First-principles data

PBEsol gives magnesium tin zinc oxide (Mg₃Sn₃Zn₂O₈) [P4mm] (remark: doubtful) a reciprocal of the direction-averaged inverse hole effective mass of 2.180 m_0. LDA gives the Ir-Ga-Zn compound Ir₄Ga₃Zn [P4/mmm] a density of states N(E) averaged over approximately EF ± 0.2 eV of 0.184 states/eV per atom. r²SCAN gives strontium mercury molybdenum oxide (Sr₂HgMoO₆) [I4/m] a heat of formation of -2.3 eV atom⁻¹. PBEsol gives TaHfMo2P4 [Amm2] (on the lattice of TaNbMo2P4) a dimensionless electron–phonon coupling λel-ph of 0.169 and an electronic mean free path at room temperature of 12.03 nm. M05 predicts that Mg2SSe [P-4m2] (+1% biaxial strain in the (100) plane) has a computed direct band gap of 5.192 eV. r²SCAN gives yttrium rhodium nickel boride (YRh₂NiB) [P4/mmm] (+2% [100] uniaxial strain, lateral dimensions fixed) a lowest ω_opt(Γ) (< 0 if imaginary) of 70.05 cm⁻¹. HSE06 predicts that calcium zinc oxide (Ca₂ZnO₃) [Pnma] (remark: without LO-TO splitting) has a highest phonon wavenumber at q = 0 (without LO–TO splitting) of 578 cm⁻¹. r²SCAN predicts that Ga₄P₂AsSb [P3m1] has a cell parameter a of 3.999 Å, a unit cell dimension c of 13.23 Å, a theoretical density of 4.872 g/cm³ and an avg. NN distance rNN of 2.415 Å. r²SCAN predicts that CsRbNa₂ZrTiO₆ [Amm2] (remark: doubtful) has a reciprocal of the direction-averaged inverse hole effective mass of 1.648 m_0. rVV10 gives Ti2SSeTe2 [R3m] a theoretical density of 5.171 g/cm³, an avg. NN distance rNN of 2.623 Å, a cell parameter a of 3.621 Å, a unit cell dimension c of 39.20 Å and a mean bond length between the Ti site and its 6 nearest neighbours of 2.681 Å. HSE06 gives GaB₄N₃P₂ [Cm] a computed band gap of 0.0 eV. r²SCAN predicts that zinc-blende BeSe [F-43m] (+2.4% biaxial strain in the (111) plane) has a strain energy of 11.21 meV per atom and an avg. in-plane stress (+ = tension) of 4.221 GPa. PBEsol gives orthorhombic PtGe (-1.5% isotropic strain within the (001) plane) (remark: without LO-TO splitting) a highest phonon wavenumber at q = 0 (without LO–TO splitting) of 257 cm⁻¹. r²SCAN gives magnesium chromium oxide (MgCr₂O₅) [Cmcm] a density of states N(E) averaged over approximately EF ± 0.4 eV of 0.265 states/eV per atom and a spin polarisation near the Fermi level of 100 %. LDA predicts that TiSn2O6 [P-31m] (on the lattice of ZrSn2O6) has a low-frequency dielectric constant of 88. MS0 gives niobium phosphide (NbP₂) [C2/m] (+2.4% [010] uniaxial strain) a V/N of 16 Å^3/atom.